* Au4CoSn2S7 (space group C2, No. 5): WC (remark: not the ground state) largest spin moment on one atom 2.222 μB
* La2Ni4ZnTl3 (space group P-4m2): r²SCAN formation energy -0.2 eV/atom
* Pb2Mg6Se4Te3S (space group Fmm2, No. 42), under biaxial strain of -2% in the (001) plane: GGA-PBEsol energy relative to the unstrained cell 2.264 meV/atom, mean in-plane stress, positive in tension -0.595 GPa
* GaInPAs (space group Pmm2, No. 25): GW (G₀W₀@HSE06) theoretical band gap 1.3 eV
* MgTi2N (space group C2/m, No. 12), at the lattice parameters of MgZr2N: r²SCAN density of states within about 0.2 eV of the Fermi level 0.769 states/eV per atom, mean Fermi velocity 2.634 10⁵ m/s
* HfTiSnS6 (space group R-3): HSE06+D3 theoretical smallest direct gap 1.597 eV
* C14H14I6Sn (space group Cc, No. 9): HSE theoretical band gap 1.6 eV
* PdTl2F6 (space group P-3m1, No. 164): HSE theoretical smallest direct gap 2.939 eV
* Ta4RhSn (space group I422, No. 97): HSE formation energy -0.1 eV/atom
* Ce4IrSeS2 (space group P2/m, No. 10): GGA-PBEsol volume 23 Å³/atom
* MnMo5 (space group Cmmm, No. 65): PET-OMat-S (machine-learned potential) (remark: not the ground state) lowest optical phonon at the zone centre (negative if imaginary) 123.9 cm⁻¹
* SnPb4S2Te3 (space group I4mm, No. 107), under biaxial strain of +0.8% in the (001) plane: r²SCAN theoretical band gap 0.3 eV
* CrAg5 (space group Cmmm, No. 65), collinear up-up-down state: MS-B86bl density of states within about 0.4 eV of the Fermi level 0.306 states/eV per atom, spin polarisation near the Fermi level 3.73 %, largest spin moment on one atom 3.958 μB, energy relative to the parallel start -7.327 meV per Cr atom
* Cs2SnPbSe6 (space group P1, No. 1), under biaxial strain of -1% in the (001) plane: GGA-PBEsol theoretical smallest direct gap 0.461 eV
* CoB2O4 (space group C2/c), spins up-up-down-down: HSE magnetic moment 0.0 μB/atom
* Pt5Cu7 (space group Cm, No. 8): r²SCAN lattice constant a 11.29 Å, lattice constant b 3.760 Å, lattice constant c 8.382 Å, density 14.86 g/cm³, mean distance to the nearest neighbour 2.567 Å, β of the conventional cell 116.8 °
* TaAg (space group Pm-3m, No. 221): HSE (remark: doubtful: it includes the strain energy of another functional's geometry) formation energy 0.7 eV/atom
* W4Se5Te3 (space group P3m1, No. 156), under biaxial strain of -1% in the (0001) plane: rev-vdW-DF2 volume 22 Å³/atom
* LiNbIrAl (space group P-42m, No. 111): PET-OMat-S (machine-learned potential) transverse speed of sound in a polycrystal 2.988 km/s, elastic Debye temperature 402.4 K
* GdSF (space group P4/nmm): LDA magnetic moment 2.3 μB/atom
* Fe2SnSi (space group P4/mmm, No. 123), at the lattice parameters of Fe2GaSi: MACE-MPA-0 (machine-learned potential) elastic constant C44 182.7 GPa, Poisson's ratio (Hill average) 0.302, longitudinal speed of sound in a polycrystal 7.753 km/s, transverse speed of sound in a polycrystal 4.126 km/s, elastic Debye temperature 613.8 K
* Fe2Ga2S5 (space group P-3m1, No. 164): r2SCAN+rVV10 (remark: not the ground state) lattice constant a 3.611 Å, lattice constant c 15.04 Å, density 4.023 g/cm³, mean distance to the nearest neighbour 2.317 Å
* Ga5Al2As5Sb2 (space group R3m, No. 160), +3% axial strain in the [0001] direction: r²SCAN mean transverse strain -0.511 %
* CdZn3S2Se2 (space group Pmm2, No. 25): PET-MAD-S 1.6 (machine-learned potential) shear modulus (Hill average) 26.37 GPa, Young's modulus (Hill average) 69.53 GPa, Poisson's ratio (Hill average) 0.318, longitudinal speed of sound in a polycrystal 4.492 km/s, transverse speed of sound in a polycrystal 2.320 km/s, elastic Debye temperature 274.0 K